Simulation summary

Within r2SCAN+U, the NiPtO₃(010) surface in Pna2₁ is found to have an ionization potential of 6.56 eV.

KOsO3 in Pm-3m was studied in DFT-HSE06, where its computed least direct gap equals 2.20 eV.

PrN in R3m was studied in Meep, on r2SCAN with the gap of HSE06, where its wire-grid extinction ratio at 193 nm equals 38.7 dB and its wire-grid transmittance at 193 nm equals 20 %.

the Cs₂NaSbF₆(311) surface in Fm3̄m was studied in r2SCAN+rVV10, where its surface energy equals 0.32 J/m2.

GdCuO₂ in P6₃/mmc was studied in DFT-HSE06, where its computed least direct gap equals 4.03 eV and its computed band gap with spin-orbit coupling equals 3.86 eV.

Within AMSET without the carriers' screening of phonons (r2SCAN's bands fitted to HSE06's, with spin-orbit coupling), Ag₃TaTe₄ in P4̄3m (temperature: 300, bands: hse06, carriers: holes, doping: 19) is found to have a mobility of holes at 300 K by AMSET of 170 cm²/(V s), a mobility of holes at 300 K by AMSET along the second-best axis of 170 cm²/(V s), a share of polar phonons in the pure crystal's scattering of holes at 300 K of 90 %, a rate at which polar phonons scatter holes in the pure crystal at 300 K of 17.8 per ps, a mobility with 10¹⁹ holes per cm³ at 300 K by AMSET of 92 cm²/(V s) and a conductivity with 10¹⁹ holes per cm³ at 300 K by AMSET of 147 S/cm.

Within DFT-r2SCAN, CsHf3Bi4Sb in P3m1 is found to have a formation energy of -0.35 eV/atom.

SrGd₂ThAs₄ in P2/c was studied in DFT-r2SCAN, where its density equals 7.06 g/cm³, its energy above competing phases equals 25 meV/atom and its cohesive energy equals 5.06 eV/atom.

Li₂Ti₃N₄ in R3̄m was studied in DFT-r2SCAN, where its width of the clear window above the lowest plasmon equals 0.00 eV, its width of the hyperbolic range of photon energy equals 0.67 eV, its chroma C* equals 8, its lightness L* equals 50, its redness a* equals 6 and its yellowness b* equals -6.

Within an index that was given by hand, K2GaAlSe4 in C2/c (gap: HSE06, wavelength: 193, period: 100, width: 30, height: 150) (remark: with an index that was given by hand) is found to have a wire-grid extinction ratio at 193 nm of 59.5 dB, a wire-grid transmittance at 193 nm of 28 %, a film's refractive index n at 193 nm of 2.21 and a film's extinction coefficient k at 193 nm of 1.18.

Within DFT-HSE06, Sr4Hf3O10 in I4/mmm is found to have a computed band gap of 5.30 eV.

β-PdCu was studied in DFT-r2SCAN, where its density equals 10.67 g/cm³, its energy above competing phases equals -15 meV/atom, its cohesive energy equals 4.12 eV/atom and its states at Fermi level equals 0.55 per eV per atom.

LaCI in C2/m was studied in DFT-r2SCAN, where its magnetic moment equals 0.00 μB/atom.

LiYTi₂O₆ in Pmc2₁ (gap: G0W0) was studied in MPB, on r2SCAN with the gap of G0W0@r2SCAN, where its shortest wavelength at which a waveguide's dispersion is anomalous equals 600 nm.

the MgHf₉Ga₂Sb₄(301) surface in I4̄2m was studied in r2SCAN+rVV10, where its surface energy equals 1.84 J/m2.

the Cs₂HfGe₂O₆(0001) surface in R3̄m was studied in r2SCAN+rVV10, where its surface energy equals 1.10 J/m2.